Simulation summary

[SCAN+rVV10] rhombohedral HgAl4Sb4Te in R3m: hole effective mass (harmonic mean over directions) = 0.183 m₀
[DFT-r2SCAN] tetragonal ZrSeS in P-4m2, -0.5% uniaxial strain along [100]: lattice constant c = 10.66 angstrom, density = 4.445 g/cm^3, nearest-neighbor distance averaged over all atoms = 2.601 angstrom, shortest Zr nearest-neighbour distance = 2.549 angstrom, maximum first-shell Zr–neighbour separation r_max = 2.728 angstrom, average strain perpendicular to the loading direction = 0.109 %
[r2SCAN+SOC] trigonal Ni3Pd2Cu in P-3m1, at 3 GPa: magnetic moment = 0.51 μB per atom
[PBEsol+U] LiNbO3-type MgTiO3: hole effective mass (harmonic mean over directions) = 1.951 m₀